We ran PBEsol on Al<sub>4</sub>Ga<sub>2</sub>N<sub>5</sub>P [P3m1] (under biaxial strain of +0.75% in the (11-20) plane) and found that its lowest zone-centre optic mode frequency (negative when imaginary) is 69.15 cm⁻¹.
When Mg<sub>3</sub>BaTe<sub>4</sub> [Pm-3m] is calculated with r2SCAN, the formation energy is -1.02 eV per atom.
We ran HISS+SOC on NaCl-type GaTe and found that its density of states within about 0.2 eV of the Fermi energy is 0.375 states/eV per atom and its mean carrier speed at the Fermi energy is 11.90 10⁵ m/s.
When PbBiZr<sub>2</sub>La<sub>2</sub> [Imma] is calculated with PBEsol, the mean atomic volume is 28.6 Å3/atom.
When PtHf<sub>2</sub>S<sub>4</sub>Se<sub>2</sub> [P3m1] is calculated with r2SCAN+D3(BJ), the mean atomic volume is 22.1 Å3/atom.
We ran HSE06+D3(BJ) on MoWSe<sub>3</sub>Te [P3m1] and found that its formation energy is -0.57 eV per atom.
When Y<sub>2</sub>La<sub>2</sub>O<sub>4</sub>TeSe [Amm2] (under biaxial strain of +1% in the (001) plane) is calculated with PBEsol, the lowest zone-centre optic mode frequency (negative when imaginary) is 54.79 cm⁻¹, the average ε<sub>∞</sub> is 6.744 and the directionally averaged long-wavelength refractive index is 2.597.
When Ga<sub>3</sub>CuAs<sub>2</sub>Se<sub>2</sub> [P-4m2] is calculated with PET-OMAD-S (machine-learned potential), the C44 is 42.35 GPa, the polycrystalline Poisson's ratio ν (Hill average) is 0.293, the longitudinal wave speed c<sub>L</sub> in a polycrystal is 4.408 km s⁻¹, the speed of sound (shear waves, polycrystal) is 2.383 km s⁻¹ and the elastic-constant Debye temperature T<sub>D</sub> is 282.2 K.
When InTe [R3m] (under biaxial strain of -4.5% in the (0001) plane) is calculated with r2SCAN+D3(BJ), the E(ε) − E(0) is 33.95 meV/atom and the mean in-plane stress σ<sub>∥</sub> (positive = tensile) is -3.580 GPa.
When Cu<sub>2</sub>ScLuO<sub>2</sub>Te<sub>2</sub> [P4mm] (lattice fixed to that of LuScCu<sub>2</sub>O<sub>2</sub>Se<sub>2</sub>) is calculated with HSE06, the lowest zone-centre optic mode frequency (negative when imaginary) is 75.44 cm⁻¹.
When HfCuRhIn [F-43m] is calculated with SevenNet-0 (machine-learned potential), the lowest zone-centre optic mode frequency (negative when imaginary) is 74.85 cm⁻¹.
We ran SevenNet-0 (machine-learned potential) on PdSbAs [Pmn2<sub>1</sub>] (under biaxial strain of +1.6% in the (001) plane) (remark: doubtful: it relaxed to a cell whose proportions differ from the given one's by over 8%) and found that its lowest zone-centre optic mode frequency (negative when imaginary) is 31.36 cm⁻¹.